crystal & case & method & remark & result \\
\hline
reaction Ru(CH3)(Cp)* → Ru(Cp)* + CH3* on Ru(0001) & - & harmonic transition-state theory on rev-vdW-DF2 & this method missed its lab check on barriers; an adsorbate's ring lies on the surface, and has nearly left its metal; the barrier may be far too high, as the top wasn't joined to the reactant; no saddle, as the path falls straight to the products & decadic logarithm of the forward rate coefficient in s⁻¹ at 200 °C 8.1; decadic logarithm of the forward rate coefficient in s⁻¹ at 300 °C 8.8; decadic logarithm of the forward rate coefficient in s⁻¹ at 400 °C 9.2 \\
the reaction Mo(CH2CHCH2)3(CH2CHCH)* → Mo(CH2CHCH2)3* + CH2CHCH* on Mo(110) precovered with 9.1 O per nm² & 1.75 nm² cell & harmonic transition-state theory on rev-vdW-DF2 & this method missed its lab check on clean surfaces' barriers & decadic logarithm of the forward rate coefficient in s⁻¹ at 200 °C 9.0; decadic logarithm of the forward rate coefficient in s⁻¹ at 300 °C 9.8; decadic logarithm of the forward rate coefficient in s⁻¹ at 400 °C 10.4; log10 of the reverse rate constant in s⁻¹ at 300 °C, per site at unit coverages 1.5 \\
reaction Sc(Me-amd)Cp2* → Sc(cyclo[CCHCHCHCH])(Me-amd)(Cp)* + H* on Al/Sc-terminated Al3Sc(111) precovered with 3.4 C2H5 per nm² & 2.03 nm² cell, Me-amd: N,N'-dimethylacetamidinate & harmonic transition-state theory on r²SCAN+rVV10//rev-vdW-DF2 & the same calculation in rev-vdW-DF2 missed its lab check on clean surfaces' barriers; may be too fast, as any rise to the separated fragments isn't counted & decadic logarithm of the forward rate coefficient in s⁻¹ at 200 °C 0.3; decadic logarithm of the forward rate coefficient in s⁻¹ at 300 °C 2.7; decadic logarithm of the forward rate coefficient in s⁻¹ at 400 °C 4.4; log10 of the reactive sticking coefficient at 300 °C, neglecting site blocking by the layer -9.7 \\
reaction Al(iPr-amd)Cl* → AlCl* + iPr-amd* on Al-terminated NiAl(100) & iPr-amd: N,N'-diisopropylacetamidinate & harmonic transition-state theory on r²SCAN+rVV10//rev-vdW-DF2 & the same calculation in rev-vdW-DF2 missed its lab check on barriers; DFT didn't follow the whole path & decadic logarithm of the forward rate coefficient in s⁻¹ at 200 °C 1.0; decadic logarithm of the forward rate coefficient in s⁻¹ at 300 °C 3.2; decadic logarithm of the forward rate coefficient in s⁻¹ at 400 °C 4.7; log10 of the reverse rate constant in s⁻¹ at 300 °C, per site at unit coverages -0.6 \\
reaction Rh(EtCp)(chd)* + O* → Rh(EtCp)* + cyclo[CH(O)CHCH2CH2CHCH]* on Rh(100) & chd: 1,3-cyclohexadiene & harmonic transition-state theory on optB88-vdW//rev-vdW-DF2 & the same calculation in rev-vdW-DF2 missed its lab check on barriers; the path may rise further; only an estimate, as no saddle converged & log10 of the forward rate constant in s⁻¹ at 200 °C, per site at unit coverages 7.3; log10 of the forward rate constant in s⁻¹ at 300 °C, per site at unit coverages 8.2; log10 of the forward rate constant in s⁻¹ at 400 °C, per site at unit coverages 8.9; log10 of the reverse rate constant in s⁻¹ at 300 °C, per site at unit coverages -7.9 \\
reaction Cu(hfac)(cod)* → Cu(CF3C(O)CC(CF3)O)(cod)* + H* on Al-terminated θ-CuAl2(001) precovered with 13.7 H per nm² & 1.83 nm² cell, cod: 1,5-cyclooctadiene, hfac: hexafluoroacetylacetonate & harmonic transition-state theory on rev-vdW-DF2 & this method missed its lab check on clean surfaces' barriers; the surface itself rearranges; the layer rearranges into a higher form than its reference, and a lower one may exist; an adsorbed state may be short-lived; it may split as it lands; may include a further rebuilding of the surface; may be too fast, as any rise to the separated fragments isn't counted & decadic logarithm of the forward rate coefficient in s⁻¹ at 200 °C -17.4; decadic logarithm of the forward rate coefficient in s⁻¹ at 300 °C -12.2; decadic logarithm of the forward rate coefficient in s⁻¹ at 400 °C -8.5 \\
SiHN(CH3)2* → N(CH3)2* + SiH* on Co/Si-terminated CoSi2(110) & - & harmonic transition-state theory on RPBE//rev-vdW-DF2 & - & decadic logarithm of the forward rate coefficient in s⁻¹ at 200 °C 4.6; decadic logarithm of the forward rate coefficient in s⁻¹ at 300 °C 5.9; decadic logarithm of the forward rate coefficient in s⁻¹ at 400 °C 6.8; log10 of the reverse rate constant in s⁻¹ at 300 °C, per site at unit coverages 4.5 \\
CH4(ads) → CH3(ads) + H(ads) on NbSi2(10-12) (Si termination, Cl precoverage 3.9 nm⁻²) & 1.53 nm² cell & harmonic transition-state theory on rev-vdW-DF2 & this method missed its lab check on clean surfaces' barriers & decadic logarithm of the forward rate coefficient in s⁻¹ at 200 °C -4.1; decadic logarithm of the forward rate coefficient in s⁻¹ at 300 °C -1.7; decadic logarithm of the forward rate coefficient in s⁻¹ at 400 °C 0.0; log10 of the reverse rate constant in s⁻¹ at 300 °C, per site at unit coverages -0.9; log10 of the reactive sticking coefficient at 300 °C, neglecting site blocking by the layer -13.0 \\
the reaction Al(C2H5)3Cl* → Al(C2H5)2Cl* + C2H5* on Al-terminated Ni2Al3(10-11) & - & harmonic transition-state theory on rev-vdW-DF2 & this method missed its lab check on barriers & decadic logarithm of the forward rate coefficient in s⁻¹ at 200 °C 9.1; decadic logarithm of the forward rate coefficient in s⁻¹ at 300 °C 9.8; decadic logarithm of the forward rate coefficient in s⁻¹ at 400 °C 10.3; log10 of the reverse rate constant in s⁻¹ at 300 °C, per site at unit coverages 2.5 \\
surface reaction SiH3N(CH3)2* → SiH2N(CH3)2* + H* over CoSi(100) (Co/Si termination) at an acac coverage of 2.6 per nm² & 1.56 nm² cell, acac: acetylacetonate & harmonic transition-state theory on RPBE//rev-vdW-DF2 & it may split as it lands; may be too fast, as any rise to the separated fragments isn't counted; the reactant is unbound in this method, so this means little & decadic logarithm of the forward rate coefficient in s⁻¹ at 200 °C 0.2; decadic logarithm of the forward rate coefficient in s⁻¹ at 300 °C 1.9; decadic logarithm of the forward rate coefficient in s⁻¹ at 400 °C 3.0 \\
TiI4* + H* → TiI3* + HI* on Al-terminated Al3Ti(110) with a H precoverage of 17.1 per nm² & 1.4 nm² cell & harmonic transition-state theory on optB88-vdW//rev-vdW-DF2 & the same calculation in rev-vdW-DF2 missed its lab check on clean surfaces' barriers; the surface itself rearranges; the layer rearranges into a higher form than its reference, and a lower one may exist; an adsorbed state may be short-lived; it may split as it lands; close to its periodic image, so may depend on the cell's size; the search may have missed a lower arrangement of the layer; may be too fast, as any rise to the separated fragments isn't counted & log10 of the forward rate constant in s⁻¹ at 200 °C, per site at unit coverages -1.5; log10 of the forward rate constant in s⁻¹ at 300 °C, per site at unit coverages 1.1; log10 of the forward rate constant in s⁻¹ at 400 °C, per site at unit coverages 2.9 \\
reaction SiH2I2* → SiH2I* + I* on Si-terminated tetragonal MoSi2(112) precovered with 4.0 N(CH3)2 per nm² & 1.24 nm² cell & harmonic transition-state theory on rev-vdW-DF2 & this method missed its lab check on clean surfaces' barriers; the barrier may be too high, as the path starts above the reactants' lowest state; the surface itself rearranges; the layer rearranges into a higher form than its reference, and a lower one may exist; DFT didn't follow the whole path & decadic logarithm of the forward rate coefficient in s⁻¹ at 200 °C -1.7; decadic logarithm of the forward rate coefficient in s⁻¹ at 300 °C 0.8; decadic logarithm of the forward rate coefficient in s⁻¹ at 400 °C 2.6; log10 of the reverse rate constant in s⁻¹ at 300 °C, per site at unit coverages -5.4; log10 of the reactive sticking coefficient at 300 °C, neglecting site blocking by the layer -12.8 \\